Computed values

Formula	Space group	System	Theory	Work function [eV]
tetragonal SrCu2Ge2	I4/mmm	(100) surface plane, 6.3 Å thick layer	PBEsol	3.94
CoNi2Al3	P4/mmm	(110) surface, 8.0 Å film	LDA	4.89